DFT results

Within DFT-r2SCAN, cleavage through a sheet of Zn on Cu sites in the (100) plane of Cu in Fm3̄m, #225 (3.92 Zn atoms/nm² (1 per 4 primitive surface cells), charge-neutral supercell, cleaved between atomic layers 1.79 Å apart) is found to have an unrelaxed separation energy at an opening displacement of 0.25 Å of 0.247 J/m^2, an unrelaxed separation energy at an opening displacement of 0.45 Å of 0.645 J/m^2, an unrelaxed separation energy at an opening displacement of 0.56 Å of 0.889 J/m^2, an unrelaxed separation energy at an opening displacement of 0.65 Å of 1.090 J/m^2, an unrelaxed separation energy at an opening displacement of 0.9 Å of 1.614 J/m^2 and an unrelaxed separation energy at an opening displacement of 1.4 Å of 2.396 J/m^2.
Within LAK on r2SCAN geometries, an O atom (bonded to 3 In and 1 Zn; 2.51 Å from the defect) at an O vacancy holding one H (charge +1; as H on metal; the missing O was bonded to 3 In and 1 Zn; nearest metals Zn at 1.9 Å, In at 2.1 Å, In at 2.2 Å, In at 2.8 Å and Zn at 3.0 Å) in amorphous In-Ga-Zn oxide (In:Ga:Zn = 5:1:3) (remark: such values missed their lab check; a learned potential made the glass) is found to have a ¹⁷O NMR quadrupolar coupling parameter C_Q of -2.31 MHz.
Within r2SCAN with semicore states, an In atom (bonded to 6 O at 2.14 to 2.53 Å) in amorphous indium zinc oxide with an atomic In:Zn ratio of 1:1 (defect-free, melt-quenched sample 7) (remark: such values missed their lab check, which had only other elements; a learned potential made the glass) is found to have a ¹¹⁵In C_Q of 252 MHz.
cobalt segregated at the Cu(111)∥Mo(110) coincidence interface (1 solute per 1.11 nm², 10:8 surface unit cell match, twist angle 5.3°, Mo strain 0.3% and -1.7%) was studied in RPBE (remark: the same calculation in r2SCAN missed its lab check; an idealized interface, with no sites tried inside the Mo; the conductor would break within itself first), where its free-surface minus interface segregation energy per solute atom (Rice-Wang, negative = embrittling), with the solute on the Mo fracture surface equals 0.16 eV.
a bilayer of GaSe-type GaInS2 (S-In-Ga-S from the bottom) on ZrS2 sliding from AbC AbbA to AbC BccB stacking (stacking notation starts at the bottom, capitals mark anions, common in-plane lattice imposed on the layers) was studied in DFT (LDA) (remark: not checked against measurements), where its lattice parameter a equals 3.634 Å, its change in the electrostatic potential step (top vacuum minus bottom vacuum) equals -23.5 mV, its switchable out-of-plane polarization P_2D (half the absolute change in dipole per area) equals 0.104 pC/m, its sliding barrier out of AbC AbbA stacking equals 24.01 meV per unit cell, its sliding barrier per area out of AbC AbbA stacking equals 2.099 meV Å⁻² and its sliding barrier out of AbC BccB stacking equals 5.06 meV per unit cell.
The reaction Si-OH + CH3OH → Si-OCH3 + H2O of one molecule with one Si-OH bond in amorphous SiO₂ with one OH group per six Si atoms (Si₃₆O₇₅H₆ model) (single typical site, bond length 1.61 Å, target Si coordination: 4 O, leaving O coordination: 1 H and 1 Si, angle to the bond at O: 122°) was studied in transition-state theory on r2SCAN+rVV10 (remark: not checked against measurements; the glass is a bond-switching model; may be several orders of magnitude too high; the highest of 2 saddles; no tunnelling or back reaction), where its log10(k/s⁻¹) at 25 °C, with the molecule already next to the bond equals -8.5 and its common logarithm of the rate per bond in s⁻¹ at sorption equilibrium with 1 bar of gas at 25 °C equals -15.9.
interstitial F at the Al-terminated θ-CuAl₂(001)/N-terminated WC-type TaN(0001) coincidence interface (solute coverage 1 atom per 1.08 nm², 3:15 coincidence cell, 15° rotation, TaN strained 0.1% and -3.7%) was studied in DFT-r2SCAN (remark: not checked against measurements; an idealized interface, with no sites tried inside the TaN; it's nearly two separate defects in one place; the fracture surfaces are metastable; the host has moments that may be an artifact; the conductor would break within itself first), where its free surface segregation energy, bulk CuAl₂ interstitial site → TaN fracture surface (negative when surface-bound) equals -2.36 eV.
A V_Al-Si_Al pair in alpha-Al₂O₃ (charge -1, spin 1/2, about C1 symmetry, nucleus: Si with 6 O at 1.75 to 1.88 Å, part of the defect, 7.92 Å from the atom with the most spin) was studied in DFT-HSE06 (remark: the isotropic part lacks core polarization), where its eigenvalue of A(²⁹Si) closest to zero equals 0.00 MHz, its intermediate-magnitude principal value of the ²⁹Si hyperfine tensor equals 0.28 MHz and its largest-magnitude principal value of the ²⁹Si hyperfine tensor equals 0.30 MHz.
Within rev-vdW-DF2//r2SCAN+rVV10, the reaction Si2H5* → SiH2* + SiH3* (decomposition of an adsorbed fragment; the group's SiH3 moves to a surface Si atom that is two bonds from its site, and its Si atom bonds to a surface Ge atom that is two bonds from its site) at the two atoms of one dimer (Si-Si2H5 and Si-H) on otherwise clean Si₀.₅Ge₀.₅(001)(2×1) of an unrelaxed epilayer lattice-locked to silicon, −2.0% biaxial strain (2.36 nm² surface cell) (remark: not checked against measurements; one random arrangement of the alloy; other bonds change too; the product isn't quite the equation's; the reference surface isn't in its lowest form) is found to have an energy of reaction of 1.53 eV.
Within ωB97M-V//ωB97X-D3(BJ), the gas-phase dissociation CoCp(CO)(CNMe)⁺ → CoCp(CNMe) + CO⁺ (CNMe: methyl isocyanide) (remark: not checked against measurements; the double hybrid and the other functionals disagree) is found to have an E_diss at 0 K of 9.37 eV.
An O atom (bonded to 2 In and 2 Zn; 3.16 Å from the defect) at interstitial H (charge -1; as H on metal; nearest metals Zn at 1.6 Å, In at 1.8 Å, Zn at 2.3 Å, Zn at 3.3 Å and In at 3.4 Å) in amorphous indium zinc oxide with an atomic In:Zn ratio of 1:2 was studied in HSE06 on r2SCAN geometries (remark: such values missed their lab check; a learned potential made the glass; usually not the lowest form at this charge), where its ¹⁷O NMR quadrupolar coupling parameter C_Q equals -0.99 MHz.
the P21/c monoclinic phase of ZrO₂ with Ga dopants on 3.12% of cation sites and V co-dopants on 3.12% (zero external stress, random alloy modelled by one Zr₃₀GaVO₆₄ SQS) was studied in r2SCAN+rVV10, where its effective coordination of O atoms equals 3.3 and its mean bond length at O sites equals 2.116 Å.
Within DFT-r2SCAN, vacancy-mediated yttrium diffusion in Ta₂N in P3̄1m, #162 (at a Ta lattice site with a paired Ta vacancy, rich limits bounded by the pure elements or by spontaneously forming vacancies, no competing compounds included) (remark: this method missed its lab check; diffusion in real samples may be far faster) is found to have a Q with thermal equilibrium vacancies (Ta-rich limit) of 6.15 eV and a Q with thermal equilibrium vacancies (N-rich limit) of 4.61 eV.
the reaction Ru(C2H5)Cp(CO)* → Ru(C2H5)(Cp)* + CO* on Ru(10-15) was studied in r2SCAN+rVV10//rev-vdW-DF2 (remark: the same calculation in rev-vdW-DF2 missed its lab check; an adsorbate's ring lies on the surface, and has nearly left its metal), where its E_a from the adsorbed reactant equals 0.11 eV.
Within RPBE, In_4 cluster on the clean RuO₂(110) surface (lowest total energy among the structures sampled, no cluster-surface reaction) (remark: the same calculation in r2SCAN+rVV10 missed its lab check; the slab's magnetism may be an artefact) is found to have an E_b/n relative to isolated adatoms (positive = attractive) of -0.34 eV and a mean adsorption energy per atom relative to free atoms (positive = exothermic) of 2.24 eV.
An O atom (bonded to 2 In and 1 Ga; to 2 In, 1 Ga and 1 Zn without the defect; 2.61 Å from the defect) at an O vacancy with one H 3.6 Å away (charge -1; as H on metal; the missing O was bonded to 2 In, 1 Ga and 1 Zn; the metals nearest to the vacant site are Zn at 1.8 Å, In at 1.8 Å, Zn at 2.5 Å, In at 2.7 Å and In at 3.5 Å) in amorphous phase of In-Ga-Zn-O with 4:1:1 cation stoichiometry was studied in DFT-r2SCAN (remark: not checked against measurements; a learned potential made the glass; it may ionize in a larger cell; metals trap two of the electrons, and in HSE06 such forms are almost never as stable as charge +1; without the cell's charged background, about 0.2 eV higher per unit of positive charge; with the core hole its sign may differ), where its initial-state O 1s core-level shift (CLS) from the mean O binding energy in the defect-free film equals 0.01 eV and its defect-induced initial-state shift in the O 1s binding energy of the same atom equals -0.10 eV.
Vacancy-mediated palladium diffusion in ZrC in Fm3̄m, #225 (at a Zr lattice site with a paired Zr vacancy, rich limits bounded by the pure elements or by spontaneously forming vacancies, no competing compounds included) was studied in PBEsol on r2SCAN geometries (remark: the same calculation in r2SCAN missed its lab check; a lower path may be missing; diffusion in real samples may be far faster), where its Q with thermal equilibrium vacancies (Zr-rich limit) equals 9.30 eV and its Q with thermal equilibrium vacancies (C-rich limit) equals 8.33 eV.
Within r2SCAN+rVV10, the ligand transfer F* + AlCl(CH3)2 → Cl* + AlF(CH3)2, which hands Cl to a top Al atom (originally bonded to 5 F) on α-AlF3(01-12) at its fivefold site (1.92 nm² cell) (remark: not checked against measurements; the ligand ends on another atom) is found to have an energy of the separated products relative to the most strongly bound state found of 2.94 eV.
A vacancy of O in rhombohedral LaAlO3 in R-3c (net spin 0 μB at charge +2 and 1 μB at charge +1) was studied in HISS (remark: such values missed their lab check), where its PL FWHM (0 K, hole capture, initial charge +1) equals 0.54 eV.
An ordered monolayer of the sulfonic acid C6H6O3S (R-SO3H → RSO3* + ½ H2, R = phenyl) on Au(111) (clean surface) (surface density 3.92 molecules per nm², 2 in each cell) was studied in r2SCAN+rVV10 on rev-vdW-DF2 geometries (remark: not checked against measurements; without the herringbone reconstruction), where its energy of reaction per attached molecule starting from the unfunctionalised substrate and the gas (negative if downhill) equals -0.60 eV and its work function Φ of the uncoated substrate equals 5.30 eV.
Within DD-r2SCAN, In on Zn's site next to a vacancy of Zn in wurtzite ZnO in P63mc (in its lowest form at each charge) (remark: not checked against measurements) is found to have a relaxation volume for q = +1, E_F at the VBM of 10.3 Å^3, a relaxation volume in charge state +1 with the Fermi level at the conduction band minimum of 12.7 Å^3, a strain derivative of the defect formation energy, dE_f/dε, for biaxial tension in the (001) plane, q = +1, E_F at the VBM of -182 meV/%, a minimum ∂E_form/∂ε over orientations, uniaxial tension along [100] with lateral relaxation, charge state +1, Fermi level at E_v of -51 meV/% and a max. dE_f/dε over orientations (uniaxial stress ∥ [100], tensile ε > 0, q = +1, E_F = E_VBM) of -49 meV/%.
Within DFT-r2SCAN, a Hᵢ-Cl_S pair in zinc-blende ZnS (charge 0, atom: S with 4 Zn at 2.31 to 2.33 Å, 2.9 Å from the defect) is found to have a ground-state q_Bader(S) of -0.94 e and a defect-induced change in the Bader charge on sulfur of 0.00 e.
A Sr_Hf-La_Zr pair in ordered Hf₀.₅Zr₀.₅O₂ in Pc, #7 (polar orthorhombic phase, Hf and Zr in alternate (001) planes, charge 0, spin 1/2, about C1 symmetry, nucleus: La with 8 O at 2.20 to 2.91 Å, part of the defect, 4.7 Å from the atom with the most spin) was studied in r2SCAN on HSE06 geometries (remark: the defect's images may have set the spin's place), where its net spin within the atom's Voronoi cell equals 0.007 electrons.
Within DFT-r2SCAN, a Ga atom (with a share of the trapped electrons; neighbours O at 1.82, 1.88 and 1.94 Å; nearest metal Zn at 2.45 Å; 1.28 Å from the defect) at an O vacancy (charge 0; the missing O was bonded to 1 In, 1 Ga and 2 Zn; nearest metals Ga at 1.3 Å, Zn at 1.8 Å, Zn at 1.9 Å, In at 2.4 Å and In at 3.3 Å) in amorphous phase of In-Ga-Zn-O with 2:3:1 cation stoichiometry (remark: a learned potential made the glass) is found to have an increase in s-electron count within the atomic sphere relative to the same atom without the defect of 0.10.